Computed values

crystal; space group; case; method; remark; result
4H-SiC; P63mc; C on Si's site next to P on Si's site, 4H polytype, charge -1, C1 symmetry, atom: the defect's C, with 3 C as neighbours; r2SCAN; further local modes may be missing; "on-site force constant (stiffest axis, with all other atoms held) 25.3 eV/Å²; on-site force constant (middle axis, with all other atoms held) 24.2 eV/Å²; on-site force constant (softest axis, with all other atoms held) 9.95 eV/Å²"
alpha-Al2O3; R-3c, No. 167; Ca on the Al site adjacent to an interstitial H atom, charge -1, spin 1/2, about C1 symmetry, nucleus: O with 3 Al at 1.81 to 1.93 Å, 1 H at 1.98 Å and 1 Ca at 2.08 Å, 1.98 Å from the atom with the most spin; HSE06; this charge is never the stable one; "principal ¹⁷O hyperfine value (smallest in size) -42.7 MHz; principal ¹⁷O hyperfine value (middle in size) -42.8 MHz; principal ¹⁷O hyperfine value (largest in size) -71.1 MHz; core-polarization part of the isotropic ¹⁷O hyperfine coupling 6.67 MHz"
free-standing (100)-cut slab of CaF₂-type CeO2 (Fm-3m) containing 6 cation planes; -; F substituted for O at 2 F per O, 1 O replaced per 29 Å² on each face; r2SCAN+rVV10; not checked against measurements; "mean bond length of F bound to 2 cations (at the surface) 2.31 Å; mean Bader charge of F bound to 2 cations (at the surface) -0.73 e; mean bond length of O bound to 2 cations (at the surface) 2.09 Å; mean Bader charge of O bound to 2 cations (at the surface) -1.00 e; mean bond length of O bound to 4 cations (at the surface) 2.42 Å; mean Bader charge of O bound to 4 cations (at the surface) -1.21 e"
β-Si3N4; -; Ga on the Si site, neutral charge state with 1 unpaired electron; r2SCAN; -; displacement of Ga from the lattice site 0.07 Å
the aqueous cleavage of the Nb-N bond of NbO(OH)2-NHNbO(OH)2 (a cluster model of the oxidised surface of a nitride of Nb) by water; -; 3 further explicit waters, in pure water, hydrolysis; ωB97M-V/SMD//B3LYP-D4; "this method missed its lab check; the metal has fewer neighbors than in many solids, so may react far more easily than its film; the metal may hold too few waters; ωB97M-V's barriers on metals are below measured ones; forms with a further bridge, which can be much lower, were left out"; "Gibbs energy barrier at 25 °C (largest rise from the reactants or any minimum reached first) 28.0 kJ/mol; log10 of the Eyring rate per bond in s⁻¹ (25 °C, in pure water) 7.9"
amorphous GaZnO_x (Ga/Zn = 1/1); -; "O atom (bonded to 1 Ga and 2 Zn; 3.00 Å from the defect) at interstitial H (charge +1; as a hydroxyl; nearest metals Zn at 2.2 Å, Zn at 2.5 Å, Ga at 2.7 Å, Zn at 2.7 Å and Ga at 2.8 Å)"; LAK on r2SCAN geometries; "such values missed their lab check; a learned potential made the glass; includes a lasting rearrangement of the glass"; quadrupole coupling C_Q of ¹⁷O 4.51 MHz
wurtzite AlN; P63mc; Hf on Al's site next to Si on Al's site, charge -1, spin 1/2, about Cs symmetry, nucleus: Al with 4 N at 1.88 to 1.90 Å, 5.29 Å from the atom with the most spin, mean of 2 alike; HSE06; -; "quadrupole coupling eQVzz/h of ²⁷Al 1.72 MHz; field-gradient asymmetry η 0.28; net spin on the atom (in its Voronoi cell) 0.004 electrons; net s spin on the atom (in its PAW sphere) 0.001 electrons; net p spin on the atom (in its PAW sphere) 0.001 electrons"
the reaction SiH2F* → SiHF* + H* on Ni/Si-terminated NiSi(010) (axes b < a < c); -; -; harmonic transition-state theory on r2SCAN+rVV10//rev-vdW-DF2; "the same calculation in rev-vdW-DF2 missed its lab check on barriers; a bond is so stretched that an adsorbate may be little more than its pieces; the saddle has no imaginary mode on a rigid slab; the barrier may be too low, as DFT didn't follow the whole path"; "log10 of the forward rate constant in s⁻¹ (200 °C) 10.2; log10 of the forward rate constant in s⁻¹ (300 °C) 10.7; log10 of the forward rate constant in s⁻¹ (400 °C) 11.0"
MFM capacitor at V = 0 (film: Pca21 HfO2 (001), both electrodes: TiN (111) with Ti termination); -; 8 cation planes thick, rock-salt TiN strained to fit the film, abrupt single-domain model, polarization counted from cubic fluorite, with 1/2 O added and 1/2 H added for each outermost cation at its top interface, polarized away from the top interface; PBEsol on r2SCAN+rVV10 geometries; the same calculation in HSE06 missed its lab check; "electron barrier (interface that the polarization points away from) 0.94 eV; electron barrier (interface that the polarization points toward) 1.08 eV; hole barrier (interface that the polarization points away from) 3.45 eV; hole barrier (interface that the polarization points toward) 3.31 eV"
bare monoclinic HfO2(001); -; Si atom (bonded to 3 H and N, and to O and Hf of the surface) of intact adsorbed trisilylamine, coverage 0.95 per nm²; HSE06 ΔSCF on r2SCAN+rVV10 geometries; "its lab check passed, but had no case like this; the surface is metastable, as it has a lower form; at best metastable, as a reacted form is lower; a bond of the surface opens"; core-level Si 2p3/2 binding energy (from the vacuum level of the adsorbate-free surface, calibrated to one measured line) 107.38 eV
(101)-oriented alpha-cristobalite SiO2 with a silanol number of 4.9 OH/nm2 (all single silanols); -; "reaction O-AlMe(OiPr)* + NH2 → O-AlMe(OCMe2)* + NH3 (hydrogen abstraction by a radical; following O-H* + AlMe2(OiPr) → O-AlMe(OiPr)* + CH4; the grafted Al is bonded to one O and one OH of the surface), 1.63 nm² supercell"; r2SCAN+rVV10; other bonds change too; zero-point correction to the reaction energy (from the separated reactants to the separated products) 0.06 eV
amorphous InZnO_x (In/Zn = 1/5); -; "Zn atom (bonded to 4 O; 3.48 Å from the defect) at an O vacancy (charge 0; the missing O was bonded to 4 Zn; nearest metals Zn at 1.7 Å, Zn at 1.8 Å, Zn at 1.9 Å, Zn at 2.1 Å and Zn at 3.2 Å)"; HSE06 on r2SCAN geometries; "such values missed their lab check; a learned potential made the glass; it may ionize in a larger cell"; quadrupole coupling C_Q of ⁶⁷Zn -16.5 MHz
one H sitting in an O vacancy of amorphous In-Sc oxide having In:Sc = 5:1; -; site-averaged; HISS + transition-state theory with r2SCAN prefactors; "a learned potential made the glass; not checked against measurements; in r2SCAN it would probably ionise first at some sites"; "log10 of the lowest-barrier hop's rate per second (charge +1, from H on metal to a hydroxyl, at 100 °C) -8.0; log10 of the lowest-barrier hop's rate per second (charge +1, from H on metal to a hydroxyl, at 250 °C) -2.0; log10 of the lowest-barrier hop's rate per second (charge +1, from H on metal to a hydroxyl, at 400 °C) 1.5"
As vacancy near the interface of pseudomorphic In0.5Al0.5As on In0.5Ga0.5As(001); -; d_int = 2.2 Å in In0.5Al0.5As (interface #1), 1NN shell: 2 Al, 2 In; HISS; "one site in one model; shallow levels aren't counted"; stable charge across the gap of In0.5Ga0.5As 1 e
amorphous GaZnO_x (Ga/Zn = 2/1); -; Zn atom (bonded to 4 O at 1.98 to 2.23 Å), melt-quench model no. 7, without defects; r2SCAN with semicore states; "such values missed their lab check; a learned potential made the glass"; quadrupole coupling C_Q of ⁶⁷Zn 23.4 MHz
the gas-phase dissociation AuMe3(PMe3) → AuMe3 + PMe3; -; -; CCSD(T)//ωB97X-D3(BJ); not checked against measurements; bond dissociation energy at 0 K 1.85 eV
HfSe2; P-3m1; cleavage on the (0001) plane, 1T polytype, cut between atomic planes 3.10 Å apart, with Se outermost on both sides; r2SCAN+rVV10; on a k-mesh that may miss the band edges; calculated band gap (rigidly separated, far apart) 0.83 eV
Si2CN4; Aea2; Pt on C's site; DD-RSH-CAM; "spin-orbit coupling matters here, and is left out; less sure for a partly filled d or f shell; the carriers may be the host's own; a charge may not be stable"; "transition level above valence band (+2/+1) 0.36 eV; transition level below conduction band (+2/+1) 7.10 eV; transition level above valence band (-2/-3) 5.59 eV; transition level below conduction band (-2/-3) 1.87 eV; transition level above valence band (-3/-4) 6.52 eV; transition level below conduction band (-3/-4) 0.93 eV"
TiN(001)/a-SiO2/TiN(001) stack with 1.7 extra O atoms per nm²; -; "O atom (bonded to 2 Si at 1.68 to 1.71 Å and 1 Ti at 2.54 Å; 2.3 Å from the defect's centre; 2.3 Å into the amorphous SiO2 from the electrode's outer plane) at an O vacancy (2.0 Å into the amorphous SiO2 from the electrode's outer plane) in a stack"; r2SCAN ΔSCF; "atoms' shifts narrowly missed their lab check; one small model of the interface"; core-level O 1s binding-energy shift (relative to the same atom without the defect) -0.28 eV
monoclinic ZrO2; P2_1/c, No. 14; Si on the Zr site adjacent to Ti on the Zr site, charge 0, atom: O with 1 Si at 1.66 Å, 1 Zr at 2.20 Å and 1 Ti at 2.25 Å, 1.7 Å from the defect; r2SCAN; -; "Bader charge of O (ground state) -1.46 e; change in the Bader charge of O (from the perfect crystal) -0.16 e"
amorphous Ga-Zn oxide (Ga:Zn = 1:5); -; "Zn atom (bonded to 4 O; 3.98 Å from the defect) at an O vacancy (charge 0; the missing O was bonded to 4 Zn; nearest metals Zn at 1.3 Å, Zn at 1.7 Å, Zn at 1.8 Å, Zn at 2.9 Å and Zn at 3.5 Å)"; r2SCAN; "not checked against measurements; a learned potential made the glass; with the core hole its sign may differ"; "initial-state Zn 1s binding-energy shift (relative to its element's mean in the defect-free film) -0.20 eV; initial-state Zn 1s binding-energy shift (relative to the same atom without the defect) -0.19 eV"
single V atom on Se-deficient freestanding monolayer GaSe, one Se atom removed from the top surface; -; at its adsorption site for approach from above; r2SCAN+rVV10; -; "Bader charge of V 0.87 e; Hirshfeld moment of V 2.83 μB; net spin moment 3 μB; shortest V-Ga distance 2.51 Å; shortest V-Se distance 2.63 Å"
dangling bond on an As atom bonded to two Ga and one As, near the interface of Al2O3 deposited on the As-terminated GaAs(001) surface; -; 1.2 Å into the GaAs from interface 1, the upper As-terminated (001) face of GaAs against Al2O3, total charge 0, reaction: As• + HF → As-F + H; HISS; "one path at one site in one model; the dangling bond's spin starts on another atom; the released atom ends up bonded, not free; an end point may not be fully relaxed; more than one step, with one saddle converged; the path dips below its start; not checked against measurements"; forward barrier 2.23 eV
one adsorbed Y atom on an Ir(111) substrate; -; -; r2SCAN+rVV10; this method missed its lab check on barriers; hopping diffusion barrier in the easiest direction 0.249 eV
bare bixbyite In2O3(111); -; "surface In atom (bonded to 5 O, and to N of the adsorbate; 1.2 Å below the adsorbate-free surface's top heavy atom) beside intact adsorbed pyridine, coverage 0.56 per nm²"; r2SCAN ΔSCF on r2SCAN+rVV10 geometries; -; "core-level In 3d5/2 binding-energy shift (relative to the substrate's own line) 0.22 eV; initial-state part of the In 3d5/2 shift (relative to the substrate's own line) 0.16 eV; final-state (screening) part of the In 3d5/2 shift (relative to the substrate's own line) 0.06 eV"
GaN; F-43m, No. 216; pure shear stress on the (111) plane in the [11-2] direction; r2SCAN; -; "volume change (at 42% shear strain) -5.7 %; volume change (at 45.5% shear strain) -6.6 %; volume change (at 49% shear strain) -7.5 %; volume change (at 52.5% shear strain) -8.8 %"
gaseous Ta(NtBu)(NEtMe); -; name: (tert-butylimido)(ethylmethylamido)tantalum; G0W0@ωB97X-D3(BJ)//ωB97X-D3(BJ); not checked against measurements; "binding energy of occupied level 1 (counted from the highest, with levels of like energy grouped) 6.1 eV; binding energy of occupied level 2 (counted from the highest, with levels of like energy grouped) 9.1 eV; binding energy of occupied level 3 (counted from the highest, with levels of like energy grouped) 9.3 eV; binding energy of occupied level 4 (counted from the highest, with levels of like energy grouped) 11.8 eV; binding energy of occupied level 5 (counted from the highest, with levels of like energy grouped) 12.0 eV; binding energy of occupied level 6 (counted from the highest, with levels of like energy grouped) 12.2 eV"
low-density amorphous InGaZnO4 (5.24 g/cm³); -; "Ga atom (with a share of the trapped electrons; neighbours O at 1.88, 1.90 and 1.91 Å; nearest metal Ga at 2.56 Å; 1.63 Å from the defect) at an O vacancy with one H 2.8 Å away (charge -1; as H on metal; the missing O was bonded to 2 Ga and 2 Zn; the metals nearest to the vacant site are Ga at 1.5 Å, Ga at 1.6 Å, Zn at 2.5 Å, Zn at 2.8 Å and Ga at 3.6 Å)"; r2SCAN; "a learned potential made the glass; metals trap two of the electrons, and in HSE06 such forms are almost never as stable as charge +1"; gain of s electrons in the atom's sphere (relative to the same atom without the defect) 0.07
Ag substituting for Al at the Σ3 (111)[1-10] symmetric tilt grain boundary in CsCl-type RuAl; -; 6.49 solute atoms/nm²; LAK + Landauer transport; "the same calculation in r2SCAN missed its lab check on pure metals' clean boundaries; may not be converged"; "specific resistance added to the clean boundary's -0.64 fΩ m²; specific resistance 0.885 fΩ m²; mean electron reflection probability 55.2 %; Landauer conductance per area 0.6235 ×10¹⁵ S/m²"
perovskite BaTiO3:Nd,Al (6 Nd_Ba + 6 Al_Ti per 8 f.u.); -; a single unstressed quasi-random cell; PBEsol; not checked against measurements; energy relative to 0.25 perovskite BaTiO3 + 0.75 perovskite NdAlO3 149.3 meV per formula unit
substrate-free SnO2 film (tetragonal rutile, P42/mnm) with (110) orientation and 6 layers of cations; -; 2×1 cell, bare, 1 Zn_Sn + 1 V_O per 43 Å² cell, dopants in the second cation layer; PBEsol on r2SCAN+rVV10 geometries; not checked against measurements; "solution energy (taking up wurtzite ZnO and giving off rutile SnO2) 2.040 eV per Zn; change on doping in the vacuum-level step (face near the dopants minus far face) -0.04 eV"
ligand-exchange TS, IrCl(CO)3 + SiH3N(CH3)2 → Ir(N(CH3)2)(CO)3 + SiH3Cl, in the gas phase; -; along the singlet reaction coordinate; ωB97X-D3(BJ); -; "Ir-Cl distance (breaking bond) 3.21 Å; Ir-Cl Mayer bond order (breaking bond) 0.07; Si-N distance (breaking bond) 2.85 Å; Si-N Mayer bond order (breaking bond) 0.11; Ir-N distance (forming bond) 2.02 Å; Ir-N Mayer bond order (forming bond) 0.59"